a free-standing (101) film of 8 cation layers cut from polar orthorhombic (Pca21) HfO2, polar axis c, with 1 × (O replaced by N on the positive face and H⁺ added on the negative face) per 36 Å² cell; r2SCAN+rVV10 (remark: not checked against measurements; sensitive to the arrangement of H; the k-mesh can miss a band edge); ionization potential of the positively poled surface: 6.42 eV; ionization potential (IP) of the negative polar face: 5.67 eV; electron affinity (EA) on the face with positive polarisation charge: 2.39 eV; electron affinity of the negative polar surface: 1.64 eV; computed band gap E_g (counting any surface states): 4.0 eV
freestanding (-101)-oriented monoclinic ZrO₂ (P21/c) thin film with a thickness of 6 cation layers, bare; one-shot HSE06 on r2SCAN+rVV10 orbitals and geometries (remark: this method missed its lab check; the k-mesh can miss a band edge); depth of the bulk valence band maximum below the average of the two surface vacuum levels: 7.50 eV